## Er3Ga5O12 garnet
r²SCAN results
electron density of states mass: 0.33 m_e
effective density of conduction states at 300 K: 4.8e+18 per cm³
distance to the next conduction band: 1.33 eV
hole mass: 5.5 m_e
hole density of states mass: 12 m_e
effective density of valence states at 300 K: 9.9e+20 per cm³

## tetragonal Ag4TiS5 (I4, tetragonal)
r²SCAN results
electron density of states mass: 0.94 m_e
effective density of conduction states at 300 K: 2.3e+19 per cm³
distance to the next conduction band: 1.28 eV
hole mass: 0.58 m_e
hole density of states mass: 2.9 m_e
effective density of valence states at 300 K: 1.2e+20 per cm³

## tetragonal BaHCl (barium hydride chloride) (P4/nmm, tetragonal)
r²SCAN results
electron density of states mass: 0.57 m_e
effective density of conduction states at 300 K: 1.1e+19 per cm³
distance to the next conduction band: 1.10 eV
hole mass: 1.9 m_e
hole density of states mass: 4.2 m_e
effective density of valence states at 300 K: 2.2e+20 per cm³

## monoclinic C12N2Br2F8 (P21/c, monoclinic)
r2SCAN+rVV10 results
electron density of states mass: 9.6 m_e
effective density of conduction states at 300 K: 7.4e+20 per cm³
distance to the next conduction band: 0.00 eV
hole density of states mass: 27 m_e
effective density of valence states at 300 K: 3.6e+21 per cm³
distance to the next valence band: 0.00 eV